Calculated properties

With PBEsol, we obtain for a V_Mg^× center (site 3 of 3) in Mg6CoNiO8 (space group No. 123) (32-atom supercell) (remark: doubtful: the moment doesn't fit the electron count, so bands are partly filled on this k-mesh) a mean density of states in a window of roughly ±0.4 eV centred on E_F of 0.346 states/eV per atom, a spin polarization near E_F of -42.58 %, a net spin magnetic moment per cell of 2.827 μ_B and a maximum spin magnetic moment on a single atom of 1.350 μ_B.

Calculations on a neutral C interstitial in MgNi (space group P63/mmc) (36-atom cell) with r2SCAN yield a mean density of states in a window of roughly ±0.4 eV centred on E_F of 0.606 states/eV per atom.

Calculations on PtCoO2 delafossite with HSE06 yield a mean density of states in a window of roughly ±0.4 eV centred on E_F of 0.066 states/eV per atom.

Calculations on a V_Nb^× center in a sheet of NbSn2S6 (36-atom supercell) with SOGGA yield a mean density of states in a window of roughly ±0.4 eV centred on E_F of 0.476 states/eV per atom.